Calculated properties

## Be4 Ir1 Zr1 (space group F-43m)
DFT-r2SCAN results
formation energy: -0.49 eV/atom

## DyNiGe2 (space group Immm)
DFT-PBE results
formation energy: -0.70 eV/atom

## Ge2 Pt1 Sb1 Sr1 (space group I4mm)
DFT-r2SCAN results
formation energy: -0.65 eV/atom

## B2 Ru1 Ta2 (space group I4/mmm)
DFT-r2SCAN results
formation energy: 0.01 eV/atom

## C5H5NCl2 (space group Cm)
r2SCAN+D4 results
formation energy: -0.05 eV/atom

## Bi1 La1 Lu2 O6 (space group Pmn21)
DFT-PBE results
formation energy: -2.89 eV/atom

## K2 O3 V1 (space group Cmcm)
r2SCAN+U results
formation energy: -2.29 eV/atom

## wolframite InTaO4
DFT-PBE results
formation energy: -2.34 eV/atom